First-principles data

PBEsol on HSE06 geometries gives a technetium substitutional on titanium (Tc_Ti) in rutile TiO2 (-2 charge state, S = 3/2, symmetry close to Cs) (remark: this charge is never the stable one) a total oxygen spin population of 0.43 electrons, a total technetium spin population of 1.49 electrons and a total titanium spin population of 1.08 electrons.
r2SCAN with HSE06 band edges gives interstitial Pd in luzonite Ga3AlAs4 (P-43m) (an ordered alloy) (remark: a lower state may be missing; a charge may not be stable) a highest stable charge q of 1 e and a lowest stable net charge of 0.00 e.
r²SCAN predicts that Li impurity in hexagonal NbSi2 (P6_222, no. 180) (rich limits from the elemental reference phases or the onset of spontaneous vacancy formation, neglecting secondary compound phases) (remark: this method missed its lab check) has a Nb-rich equilibrium activation enthalpy of diffusion via V_Si, with its most stable site as the zero of energy of 2.37 eV and a Si-rich equilibrium activation enthalpy of diffusion via V_Si, with its most stable site as the zero of energy of 3.26 eV.
HSE06 on r2SCAN+rVV10 geometries gives Tm-substituted polar orthorhombic HfO2 with Tm on 12.5% of cation sites and 3.12% of the O sites vacant to compensate it (stress-free, Hf28Tm4O62 SQS supercell, one configuration) (remark: not checked against measurements; 4f levels left out) a computed band-gap energy (counting any defect levels) of 5.43 eV.
transition-state theory on RPBE with PBEsol's prefactor gives a single In adatom on Rh(111) (remark: the same calculation in r2SCAN+rVV10 missed its lab check on barriers; only a scale, as the barrier is under 3 kT) a per-path rate constant for hopping in the lowest-barrier direction at 25 °C of 1.7e+11 s⁻¹, a per-path rate constant for hopping in the lowest-barrier direction at 100 °C of 2.5e+11 s⁻¹, a per-path rate constant for hopping in the lowest-barrier direction at 250 °C of 4e+11 s⁻¹ and a per-path rate constant for hopping in the lowest-barrier direction at 400 °C of 5.2e+11 s⁻¹.
r²SCAN gives an O atom (bonded to 1 In and 2 Ga; to 1 In and 2 Zn without the defect; 2.78 Å from the defect) at interstitial H (charge -1; as H on metal; nearest metals Zn at 1.6 Å, Zn at 1.8 Å, In at 2.6 Å, Ga at 3.1 Å and Ga at 3.4 Å) in a-InGaZnO (In:Ga:Zn = 2:3:1) (remark: such values missed their lab check; a learned potential made the glass; usually not the lowest form at this charge; includes a lasting rearrangement of the glass) a nuclear quadrupole coupling constant C_Q of ¹⁷O of 6.02 MHz and a quadrupolar asymmetry of 0.83.
LAK ΔSCF on r2SCAN geometries predicts that an In atom (with a share of the trapped electrons; neighbours O at 2.14, 2.24, 2.25 and 2.29 Å; nearest metal Ga at 2.77 Å; 2.11 Å from the defect) at an O vacancy holding one H (charge -1; as H on metal; the missing O was bonded to 1 In, 1 Ga and 2 Zn; nearest metals Ga at 1.7 Å, Zn at 1.9 Å, In at 2.1 Å, Zn at 2.2 Å and Zn at 3.4 Å) in amorphous InGaZnO4 cooled from the melt at 270 K/ps (remark: not checked against measurements; a learned potential made the glass; metals trap two of the electrons, and in HSE06 such forms are almost never as stable as charge +1; without the cell's charged background, about 0.2 eV higher per unit of positive charge) has an In 3d chemical shift in binding energy, referenced to the average of all In sites in the defect-free film of -0.04 eV.
r²SCAN predicts that an O atom (bonded to 1 In and 3 Zn; to 2 In and 2 Zn without the defect; 1.88 Å from the defect) at an O vacancy holding one H (charge +1; as H on metal; the missing O was bonded to 3 In and 2 Zn; nearest metals Zn at 1.9 Å, In at 2.1 Å, In at 2.5 Å, In at 2.7 Å and Zn at 2.7 Å) in amorphous In-Zn oxide (In:Zn = 1:2) (remark: not checked against measurements; a learned potential made the glass; without the cell's charged background, about 0.2 eV higher per unit of positive charge; with the core hole its sign may differ) has an initial-state O 1s core-level binding energy shift relative to the O average in the defect-free film of 0.12 eV and an initial-state chemical shift of the O 1s XPS binding energy from the same atom's defect-free value of 0.21 eV.
r2SCAN molecular dynamics predicts that a PKA on the S sublattice of WS2 (2H, struck atom bonded to 3 W, 168-atom supercell, T = 0 K, r2SCAN+rVV10 lattice, kick direction near 3° off [11-20], 47° from pointing at a bonded neighbour, straight-line path 0.2 Å from the S atom 3.2 Å in front, one run after a 24.8 eV kick) has a potential energy increase ΔU with respect to the ideal lattice after 39.26 fs of 13.81 eV, a potential energy increase ΔU with respect to the ideal lattice after 58.48 fs of 18.83 eV, a potential energy increase ΔU with respect to the ideal lattice after 89.48 fs of 20.08 eV, a potential energy increase ΔU with respect to the ideal lattice after 131.27 fs of 17.47 eV, a potential energy increase ΔU with respect to the ideal lattice after 198.7 fs of 16.08 eV and a potential energy increase ΔU with respect to the ideal lattice after 294.83 fs of 15.45 eV.
G0W0 from r2SCAN + r2SCAN+rVV10 relaxation energies predicts that a platinum substitutional on germanium (Pt_Ge) in cristobalite-like GeSe2 (I-42d, no. 122) (remark: spin-orbit coupling matters here, and is left out; less sure for a partly filled d or f shell; a lower state may be missing; not converged with the cell's size; not checked against measurements) has a (1+/0) thermodynamic transition level above the valence band edge of 0.46 eV and a (0/1−) thermodynamic transition level above the valence band edge of 1.13 eV.
ωB97M-V/SMD//B3LYP-D4 gives the aqueous cleavage of the Si-P bond of SiH2(OH)-PH2 (a cluster model of phosphorus-doped silicon) by OH⁻ with N(CH3)4⁺ (3 further explicit waters, etchant at 1 mol/L, its parts already together, associative path) (remark: this method missed its lab check) a gas-phase electronic energy component of the Gibbs free energy of activation at 25 °C of 36.1 kJ/mol, a solvation contribution to the Gibbs free energy of activation (implicit solvent, 25 °C) of 9.7 kJ/mol, a ZPE part of the Gibbs barrier (25 °C) of 0.4 kJ/mol, a thermal enthalpy correction to ΔG‡ (excluding ZPE) at 25 °C of -4.8 kJ/mol and an entropic component of the activation free energy (−TΔS, 25 °C) of 11.9 kJ/mol.
r²SCAN predicts that an extra Be atom in amorphous Ru50Ta50 (relaxed from the largest voids, mean over sites) (remark: a learned potential made the glass) has a m_Be at the local minimum of 0 μB and a nearest-neighbour distance from Be at its equilibrium position of 2.25 angstrom.